DFT results

With PBEsol, we obtain for Bi_{Si} (site 2 of 4) in monoclinic TiTaSi₄ (space group P2₁/m) (with 6.25% bismuth) a lattice constant a of 7.163 Å, a lattice constant b of 3.620 Å, a lattice constant c of 7.154 Å, a mean distance from the doped site to its 6 nearest neighbours of 2.780 Å and a change in volume per atom of 4.635 %.

Calculations on rhombohedral ScInO₃ (space group R3c) with PBEsol yield a lattice constant a of 5.410 Å, a lattice constant c of 14.44 Å, a density of 5.657 g/cm³, a mean distance to the nearest neighbour of 2.074 Å and a mean distance from In to its 6 nearest neighbours of 2.199 Å.

Calculations on N_{P} (site 3 of 3) in orthorhombic Ga₃BP₃Sb (space group Pmm2) (1 in every 12 substituted) with LDA yield a lattice constant a of 3.830 Å, a lattice constant b of 3.736 Å, a lattice constant c of 10.51 Å, a mean distance from the doped site to its 4 nearest neighbours of 1.772 Å and a change in volume per atom of -1.224 %.

Calculations on P_{C} in rhombohedral ZrTiC₂ (space group R3̄m) (with 12.5% phosphorus) with PBE yield a lattice constant a of 3.274 Å, a lattice constant c of 15.89 Å, a mean distance from the doped site to its 6 nearest neighbours of 2.410 Å and a change in volume per atom of 5.606 %.

With PBE+D3(BJ), we obtain for I_{Se} (site 3 of 4) in hexagonal Ta₃NbSe₈ (space group P6̄m2) (with 12.5% iodine) a lattice constant a of 3.455 Å, a lattice constant c of 25.02 Å, a mean distance from the doped site to its 3 nearest neighbours of 2.809 Å and a change in volume per atom of 4.043 %.

With PBE, we obtain for InAlN2 (space group R3m) a lattice constant a of 3.330 Å and a lattice constant c of 16.55 Å.

With PBE, we obtain for B_{C} (site 3 of 4) in monoclinic Ge₃C₂ (space group Cm) (with 25% boron) a lattice constant a of 18.41 Å, a lattice constant b of 3.157 Å, a lattice constant c of 5.156 Å, a mean distance from the doped site to its 2 nearest neighbours of 1.790 Å and a change in volume per atom of 2.000 %.

With r²SCAN, we obtain for P substituting for Sb (site 1 of 5) in Ga4AlSb5 (space group Cm) (1 in 15) a lattice constant a of 14.28 Å, a lattice constant b of 4.317 Å, a lattice constant c of 10.55 Å, a mean distance from the doped site to its 4 nearest neighbours of 2.427 Å and a change in volume per atom of -2.352 %.

With PBEsol, we obtain for Ge4Si3C (space group R3m) a lattice constant a of 3.776 Å and a lattice constant c of 37.05 Å.

Calculations on Sb_{Te} (next to 3 Ta) in hexagonal TaWTe₄ (space group P6̄m2) (with 25% antimony) with rev-vdW-DF2 yield a lattice constant a of 3.470 Å, a lattice constant c of 14.72 Å, a mean distance from the doped site to its 3 nearest neighbours of 2.969 Å and a change in volume per atom of -3.095 %.

With PBEsol, we obtain for tetragonal Ba₂HfPbO₆ (space group P4/mmm) a lattice constant a of 5.952 Å and a lattice constant c of 4.222 Å.

With PBEsol, we obtain for AuCuAl2 (space group P21/m) a lattice constant a of 6.224 Å, a lattice constant b of 3.152 Å, a lattice constant c of 6.329 Å, a density of 8.435 g/cm³, a mean distance to the nearest neighbour of 2.505 Å and a β of the conventional cell of 94.13 °.